{"formula": "Cs2Y2Hg2Se5S", "sg": "Amm2", "xc": "MACE-MPA-0 (machine-learned potential)", "transverse sound velocity vt of the polycrystalline aggregate [km/s]": 1.622, "elastic-constant Debye temperature TD [K]": 168.3}
{"formula": "Cd2AsP3", "sg": "C2", "xc": "PBEsol", "transverse sound velocity vt of the polycrystalline aggregate [km/s]": 2.309, "elastic-constant Debye temperature TD [K]": 271.9}
{"formula": "ZrFe₆SiGe₅", "sg": "P6̄m2, hexagonal", "xc": "MACE-MPA-0 (machine-learned potential)", "transverse sound velocity vt of the polycrystalline aggregate [km/s]": 3.402, "elastic-constant Debye temperature TD [K]": 471.4}
{"formula": "Cd2As3P", "sg": "C2", "xc": "PBEsol", "transverse sound velocity vt of the polycrystalline aggregate [km/s]": 1.990, "elastic-constant Debye temperature TD [K]": 229.7}
{"formula": "Co4SiGe3", "sg": "R3", "xc": "SevenNet-l3i5+D3(BJ) (machine-learned potential)", "transverse sound velocity vt of the polycrystalline aggregate [km/s]": 2.827, "elastic-constant Debye temperature TD [K]": 417.0}
{"formula": "ordered InSb₀.₇₅As₀.₂₅", "sg": "P4̄3m, cubic", "xc": "PET-OMAD-S (machine-learned potential)", "transverse sound velocity vt of the polycrystalline aggregate [km/s]": 1.909, "elastic-constant Debye temperature TD [K]": 198.0}
{"formula": "CoCu₅S₈", "sg": "R3̄m, rhombohedral", "xc": "SevenNet-0 (machine-learned potential)", "transverse sound velocity vt of the polycrystalline aggregate [km/s]": 2.125, "elastic-constant Debye temperature TD [K]": 282.2}
{"formula": "CuPt₃Al₁₂", "sg": "Im3̄m, cubic", "xc": "EAM (force field)", "transverse sound velocity vt of the polycrystalline aggregate [km/s]": 2.693, "elastic-constant Debye temperature TD [K]": 363.0}
{"formula": "NbVB₄", "sg": "Immm, orthorhombic", "xc": "PET-MAD-S 1.6 (machine-learned potential)", "transverse sound velocity vt of the polycrystalline aggregate [km/s]": 5.826, "elastic-constant Debye temperature TD [K]": 930.6}
{"formula": "Y2In2Ga3AlN8", "sg": "Pm", "xc": "PET-MAD-S 1.6+D3(BJ) (machine-learned potential)", "transverse sound velocity vt of the polycrystalline aggregate [km/s]": 3.107, "elastic-constant Debye temperature TD [K]": 432.9}
{"formula": "HfZr3N4", "sg": "Pm-3m", "xc": "SevenNet-0 (machine-learned potential)", "transverse sound velocity vt of the polycrystalline aggregate [km/s]": 3.408, "elastic-constant Debye temperature TD [K]": 495.0}
{"formula": "ordered Cd₀.₂₅Hg₀.₂₅Zn₀.₅S", "sg": "Cm, monoclinic", "xc": "PBEsol", "transverse sound velocity vt of the polycrystalline aggregate [km/s]": 2.047, "elastic-constant Debye temperature TD [K]": 244.4}
{"formula": "ordered Mg₀.₅Zn₀.₁₂₅Hg₀.₃₇₅Se₀.₂₅Te₀.₇₅", "sg": "Cm, monoclinic", "xc": "MACE-MPA-0 (machine-learned potential)", "transverse sound velocity vt of the polycrystalline aggregate [km/s]": 1.639, "elastic-constant Debye temperature TD [K]": 170.2}
{"formula": "Ga₂AlAs₃", "sg": "Pm, monoclinic", "xc": "PET-OMat-S (machine-learned potential)", "transverse sound velocity vt of the polycrystalline aggregate [km/s]": 2.933, "elastic-constant Debye temperature TD [K]": 336.9}
{"formula": "ordered Ba₀.₅Sr₀.₅FCl", "sg": "Imma, orthorhombic", "xc": "SevenNet-l3i5 (machine-learned potential)", "transverse sound velocity vt of the polycrystalline aggregate [km/s]": 2.028, "elastic-constant Debye temperature TD [K]": 239.4}
{"formula": "Mg3Zn2CdTe6", "sg": "P31m", "xc": "PET-OMat-S (machine-learned potential)", "transverse sound velocity vt of the polycrystalline aggregate [km/s]": 1.808, "elastic-constant Debye temperature TD [K]": 187.7}
{"formula": "ordered Al₀.₅In₀.₅GaS₃", "sg": "R3, rhombohedral", "xc": "PET-OMat-S (machine-learned potential)", "transverse sound velocity vt of the polycrystalline aggregate [km/s]": 2.505, "elastic-constant Debye temperature TD [K]": 311.9}
{"formula": "Na₄SiGeSO₅", "sg": "Cm, monoclinic", "xc": "SevenNet-l3i5 (machine-learned potential)", "transverse sound velocity vt of the polycrystalline aggregate [km/s]": 2.835, "elastic-constant Debye temperature TD [K]": 376.0}
{"formula": "HfGeSi₄N₈", "sg": "Pm, monoclinic", "xc": "GFN1-xTB (tight binding)", "transverse sound velocity vt of the polycrystalline aggregate [km/s]": 2.666, "elastic-constant Debye temperature TD [K]": 389.2}
{"formula": "ordered Ta₀.₂₅Nb₀.₇₅P", "sg": "C2, monoclinic", "xc": "PET-MAD-S 1.6 (machine-learned potential)", "transverse sound velocity vt of the polycrystalline aggregate [km/s]": 3.586, "elastic-constant Debye temperature TD [K]": 471.6}
{"formula": "LaSiGeTaO₈", "sg": "I4̄m2, tetragonal", "xc": "r2SCAN+D3(BJ)-ATM", "transverse sound velocity vt of the polycrystalline aggregate [km/s]": 3.523, "elastic-constant Debye temperature TD [K]": 511.8}
{"formula": "HfTi₂NiSi₄", "sg": "Pm, monoclinic", "xc": "PET-OMat-S (machine-learned potential)", "transverse sound velocity vt of the polycrystalline aggregate [km/s]": 2.819, "elastic-constant Debye temperature TD [K]": 377.8}
{"formula": "Be6Te5Se", "sg": "Cm", "xc": "GFN1-xTB (tight binding)", "transverse sound velocity vt of the polycrystalline aggregate [km/s]": 3.399, "elastic-constant Debye temperature TD [K]": 407.7}
{"formula": "Ga4Te3SSe2", "sg": "P1", "xc": "MACE-MPA-0 (machine-learned potential)", "transverse sound velocity vt of the polycrystalline aggregate [km/s]": 1.885, "elastic-constant Debye temperature TD [K]": 201.6}